Relaxed structures from a DFT study of Zn on Ta's site in Ta2O5 (C2/c)

They can include metastable forms and reference structures, such as a clean host or a free molecule. Learned potentials proposed many of the starting structures, and made any amorphous part.

A periodic cell (O50Ta19Zn, charge +3), relaxed in HSE06 with forces of up to 0.76 eV/Å left:
70
Lattice="6.4114 -7.3006 0.0282 -7.7548 -2.4335 5.341 -5.068 -7.3006 -5.3974" pbc="T T T"
Ta -0.781 -13.376 -4.205
O 0.778 -14.198 -4.133
Ta -3.568 -10.895 -4.091
Zn -4.007 -7.602 -3.815
O -1.781 -10.03 -3.437
O -1.859 -14.878 -3.344
O -4.245 -9.349 -2.889
O 2.263 -12.091 -2.838
O -1.018 -7.48 -2.652
O -0.787 -12.38 -2.587
O -7.162 -9.94 -2.585
O -3.281 -11.707 -2.11
O 3.125 -9.509 -2.069
O -3.265 -7.013 -1.96
Ta -1.303 -10.827 -1.629
Ta -7.82 -8.425 -1.542
O 0.457 -10.216 -1.417
O -6.047 -7.805 -1.36
O 0.309 -5.386 -1.403
Ta -4.164 -13.117 -1.327
O -6.024 -12.773 -1.283
Ta -1.432 -6.086 -1.346
Ta 2.107 -6.062 -1.286
Ta -4.369 -8.731 -1.086
Ta 2.186 -10.865 -0.948
O -8.832 -11.817 -0.811
O -2.59 -14.24 -0.668
O -2.452 -9.394 -0.717
O 3.889 -6.967 -0.718
O -2.448 -4.53 -0.631
O -5.026 -10.195 -0.197
O -4.936 -5.189 -0.24
O 1.418 -2.663 -0.238
O 1.423 -7.524 -0.12
O -1.429 -11.781 0.022
O -7.897 -14.315 0.054
O -7.809 -9.389 0.06
O -1.48 -2.197 0.076
O -1.419 -7.053 0.167
O -10.275 -10.149 0.416
O -3.974 -12.521 0.608
O -3.968 -7.707 0.627
O 2.391 -5.153 0.602
O -3.977 -2.736 0.679
Ta -8.547 -10.839 1.053
Ta -8.423 -5.865 1.081
O -6.755 -6.766 1.236
O -6.802 -11.685 1.315
O -0.331 -9.243 1.344
Ta -2.113 -8.599 1.256
Ta -2.019 -3.665 1.291
Ta -4.968 -6.117 1.399
O -0.279 -4.326 1.392
Ta -5.071 -11.042 1.532
Ta 1.367 -8.376 1.503
O -11.006 -7.395 1.574
O -3.172 -10.086 1.998
O -3.085 -5.197 1.956
O -9.719 -7.365 2.051
O -5.602 -4.601 2.411
O -5.7 -9.497 2.492
O 0.697 -7.008 2.65
O -8.487 -5.045 2.717
O -2.133 -7.585 2.78
O -4.64 -6.972 3.27
O -4.603 -2.063 3.289
Ta -2.727 -10.901 3.92
Ta -2.744 -6.08 3.886
O -0.984 -10.211 4.004
Ta -5.594 -3.595 3.977

A periodic cell (O50Ta19Zn, charge +3), relaxed in DD-RSH-CAM with forces of up to 0.33 eV/Å left:
70
Lattice="6.4114 -7.3006 0.0282 -7.7548 -2.4335 5.341 -5.068 -7.3006 -5.3974" pbc="T T T"
Ta -0.765 -13.411 -4.238
O 0.814 -14.172 -4.097
Ta -3.549 -10.889 -4.08
Zn -3.964 -7.613 -3.753
O -1.767 -9.999 -3.44
O -1.854 -14.873 -3.328
O 2.125 -12.073 -2.996
O -4.232 -9.37 -2.875
O -0.913 -7.422 -2.719
O -0.819 -12.365 -2.623
O -7.169 -9.947 -2.609
O -3.26 -11.686 -2.106
O 3.1 -9.545 -2.083
O -3.308 -7.002 -1.877
Ta -1.274 -10.795 -1.684
Ta -7.801 -8.44 -1.576
O 0.49 -10.242 -1.464
O -6.044 -7.835 -1.376
O 0.24 -5.47 -1.405
Ta -4.174 -13.068 -1.328
O -6.031 -12.783 -1.289
Ta -1.566 -6.223 -1.311
Ta 2.012 -6.042 -1.256
Ta -4.292 -8.603 -1.13
Ta 2.202 -10.83 -0.872
O -8.831 -11.829 -0.819
O -2.41 -9.396 -0.704
O 3.915 -7.026 -0.688
O -2.566 -14.192 -0.646
O -2.464 -4.558 -0.639
O -4.921 -5.153 -0.193
O 1.435 -2.667 -0.217
O -4.948 -10.086 -0.146
O 1.436 -7.518 -0.084
O -1.316 -11.679 0.043
O -7.826 -9.368 0.027
O -7.895 -14.332 0.054
O -1.501 -2.261 0.065
O -1.397 -7.092 0.217
O -10.275 -10.154 0.41
O -3.936 -12.483 0.57
O 2.393 -5.149 0.594
O -3.937 -7.7 0.678
O -3.99 -2.714 0.718
Ta -8.519 -10.805 1.042
Ta -8.34 -5.779 0.959
O -6.729 -6.739 1.2
O -6.783 -11.651 1.259
Ta -2.124 -8.638 1.291
Ta -1.985 -3.7 1.295
O -0.328 -9.225 1.39
Ta -4.945 -6.125 1.419
O -0.251 -4.33 1.422
O -4.695 -14.625 1.533
Ta -5.067 -10.976 1.495
Ta 1.353 -8.356 1.544
O -3.15 -10.128 2.02
O -9.943 -7.402 2.011
O -3.067 -5.208 1.964
O -5.582 -4.619 2.439
O -5.665 -9.511 2.54
O 0.72 -6.994 2.681
O -8.605 -5.179 2.671
O -2.152 -7.6 2.791
O -4.659 -6.979 3.291
O -4.613 -2.06 3.296
Ta -2.776 -10.967 3.906
Ta -2.764 -6.098 3.894
O -1.016 -10.328 3.973
Ta -5.594 -3.607 3.984

A periodic cell (O50Ta19Zn, charge +1, net moment 2 μB), relaxed in DD-RSH-CAM with forces of up to 0.15 eV/Å left:
70
Lattice="6.4114 -7.3006 0.0282 -7.7548 -2.4335 5.341 -5.068 -7.3006 -5.3974" pbc="T T T"
Ta -0.957 -13.325 -4.178
O -5.596 -6.976 -4.186
Ta -3.601 -10.818 -4.027
Zn -3.678 -6.843 -3.778
O -1.813 -14.896 -3.359
O -1.774 -10.076 -3.421
O 2.008 -11.722 -2.885
O -4.241 -9.361 -2.898
O -7.206 -9.96 -2.652
O -0.806 -12.386 -2.62
O -0.843 -7.573 -2.641
O -3.29 -11.756 -2.101
O 3.165 -9.403 -2.024
O -3.306 -6.983 -1.885
Ta -1.365 -10.893 -1.459
Ta -7.852 -8.524 -1.511
Ta -1.476 -6.098 -1.512
O -6.083 -7.843 -1.401
Ta -4.134 -13.178 -1.302
O -5.996 -12.853 -1.277
O 0.396 -10.25 -1.321
Ta 2.09 -6.067 -1.304
O 0.321 -5.444 -1.334
Ta -4.313 -8.526 -1.225
Ta 2.181 -10.853 -1.088
O -8.805 -11.905 -0.77
O -2.607 -14.327 -0.657
O -2.444 -9.414 -0.714
O 3.893 -6.968 -0.705
O -2.46 -4.51 -0.68
O -4.925 -10.047 -0.168
O -4.911 -5.129 -0.17
O 1.431 -2.721 -0.238
O 1.46 -7.513 -0.081
O -7.81 -14.446 0.048
O -1.486 -11.942 -0.003
O -7.82 -9.479 0.033
O -1.467 -7.041 0.1
O -1.467 -2.185 0.063
O -10.244 -10.219 0.459
O -3.952 -12.537 0.627
O -3.973 -2.73 0.609
O -3.968 -7.668 0.651
O 2.423 -5.155 0.652
Ta -8.501 -10.964 1.137
Ta -2.112 -8.507 1.191
Ta -2.046 -3.683 1.219
O -5.449 -14.606 1.317
O -6.716 -11.642 1.276
O -0.336 -9.202 1.314
O -6.721 -6.735 1.273
Ta -8.527 -6.11 1.258
Ta -4.963 -10.958 1.435
Ta -4.956 -6.086 1.399
O -0.292 -4.292 1.389
Ta 1.383 -8.45 1.473
O -3.146 -10.047 1.988
O -3.051 -5.209 1.989
O -9.398 -7.539 2.088
O -5.675 -9.495 2.508
O -5.555 -4.612 2.488
O 0.775 -7.054 2.665
O -8.496 -5.018 2.716
O -2.112 -7.583 2.766
O -4.61 -6.989 3.315
O -4.61 -2.101 3.286
Ta -2.758 -10.89 3.911
Ta -2.735 -6.12 3.896
O -0.967 -10.237 4.012
Ta -5.611 -3.623 4.044
